Computed values

r²SCAN run on Pa4N6S (R-3m) finished: volume = 15 Å³/atom
HSE06 run on Cs4GeI3Br3 (R3c) finished: theoretical energy band gap = 4.2 eV
r²SCAN+U run on CoMnFe2O6 (R3) finished: ΔEf = -1.7 eV atom⁻¹
r²SCAN run on MoBa2Li2O6 (C2/m) finished: net spin moment = 0.0 μ_B/atom
HSE06 with spin-orbit coupling run on Tl2CdAs2Te5 (R3m) finished: valley splitting at the valence band maximum (HSE06) = 102 meV, difference between the minimum direct gap and the fundamental gap (HSE06+SOC) = 0.18 eV
r²SCAN+rVV10 with independent particles and r²SCAN+rVV10's gap, at 2000 nm run on KTlTe3 (Cc), gap: own, wavelength: 2000, thickness: 500 finished: optical constant n at 2000 nm = 3.82, Δn at 2000 nm = 0.996
r²SCAN run on AgZnPO4 (I-4) (remark: without LO-TO splitting) finished: top zone-centre optical mode = 1004 cm⁻¹
r²SCAN+rVV10 run on Li4SbBr (I41/a) finished: ΔEf = -1.0 eV atom⁻¹
G0W0@r²SCAN (with r²SCAN's spin-orbit coupling added) run on BaCO3 (R3m) finished: smallest direct bandgap in single-shot GW (G₀W₀) with spin–orbit effects = 7.94 eV, theoretical energy difference between the lowest direct and fundamental quasiparticle gaps (G₀W₀ including spin–orbit coupling) = 0.20 eV
r²SCAN run on ScHgRbTe3 (Cmcm) finished: net spin moment = 0.0 μ_B/atom
r²SCAN run on ThSrO3 (R3c) finished: theoretical density = 7.04 g/cm³, ΔE vs. competing phases = 83 meV atom⁻¹, cohesive energy = 6.88 eV atom⁻¹; vs experiment: ThSrO3 (orthorhombic perovskite, Pnma): density 7.07 g/cm³ (theoretical density)
PBEsol run on BiAgK2 (Cmcm), temperature: 600, doping: 19 finished: m*_cond (10¹⁹ electrons/cm³, 600 K) = 0.24 m_e, Nv*K* (n-type, 10¹⁹ cm⁻³, 600 K) = 0.9, maximum n-type power factor along the best axis at 600 K (τ = 10 fs) = 23.6 μW/(cm K²), m*_cond (10¹⁹ holes/cm³, 600 K) = 1.84 m_e, complexity factor at 600 K under 10¹⁹ cm⁻³ hole doping = 4.0, (S²σ)_max for hole doping along the highest-PF axis (CRTA, τ = 10 fs, T = 600 K) = 81.1 μW/(cm K²)
r²SCAN+rVV10 run on SrAlSi (P-6m2) finished: ΔEf = -0.5 eV atom⁻¹
DD-r²SCANH with spin-orbit coupling run on Ag2KSbS4 (I-42m) finished: smallest vertical gap relative to the band gap Eg, both from DD-r2SCANH = 0.82 eV
r²SCAN+rVV10 run on Sn2BeOF4 (P-1) finished: theoretical density = 4.96 g/cm³, ΔE vs. competing phases = 22 meV atom⁻¹, cohesive energy = 4.73 eV atom⁻¹
r²SCAN run on Ti4La4SrO15 (P-3c1) finished: theoretical density = 6.08 g/cm³, ΔE vs. competing phases = 9 meV atom⁻¹, cohesive energy = 6.89 eV atom⁻¹